Calculated properties

Q: What does transition-state theory on HSE06-D3(BJ)//r²SCAN+rVV10 give for the reaction [C5H13O2Si]* + Mo(CO)6 → [C5H13O2Si]Mo(CO)5* + CO at a full inhibitor layer of trimethoxy(propyl)silane (bound by Si(nPr)(OMe)3 + H* → SiC5H13O2* + CH4O; 2.8 per nm²), less one molecule per cell, on amorphous SiO2 with 4.1 OH per nm² (1.45 nm² cell, gas at 10 Pa) (remark: not checked against measurements; one patch of a glass that a learned potential made; the slab has a lower form; with estimated vibrations)?
A: The log10 of the surface reaction rate constant relative to the adsorbed state, k in s⁻¹, T = 250 °C is -4.4.